Na2K3Br5 (space group C2/m) by r²SCAN → formation energy per atom -2.0 eV atom⁻¹
HfV2B6 (space group P6/mmm) by HSE06 → formation energy per atom -0.8 eV atom⁻¹
RuIr3 (space group #139) by vdW-DF-cx → formation energy per atom 0.0 eV atom⁻¹
TiPt2In (space group #225) by r2SCAN+rVV10 (remark: doubtful: it includes the strain energy of another functional's geometry) → formation energy per atom -0.8 eV atom⁻¹
Ag2HgSnS2Se2 (space group #5) by HSE06 → formation energy per atom -0.3 eV atom⁻¹
La6Pb3O2 (space group #139) by r²SCAN → formation energy per atom -1.7 eV atom⁻¹
LuTiAl6 (space group #187) by HSE06 → formation energy per atom -0.3 eV atom⁻¹
Rb2SrSnS4 (space group I-42m) by r2SCAN+D3(BJ) → formation energy per atom -1.5 eV atom⁻¹